Computed values

formula, case, method, remark, lowest principal value of the saddle's elastic dipole less the ground state's orientation average (positive if it expands the crystal) [eV], middle principal value of the saddle's elastic dipole less the ground state's orientation average (positive if it expands the crystal) [eV], highest principal value of the saddle's elastic dipole less the ground state's orientation average (positive if it expands the crystal) [eV]
C-type O3Sc2, "Ar interstitial migration, path: the lowest for long-range travel, charge 0", GGA-PBEsol, not checked against measurements, -8.5, 4.4, 9.2
theta-Al2O3, "Pt interstitial migration, path: the lowest for long-range travel along one line, charge +2", r2SCAN meta-GGA, a rival form or path lies close; not checked against measurements, -20.7, -6.1, 14.2
tetragonal GeO2, "v_O-mediated Cl_O diffusion, path: the lowest for long-range travel, charge +3", HSE06 hybrid DFT, the pair may not be bound; a rival form or path lies close; not checked against measurements, -7.2, 5.7, 11.8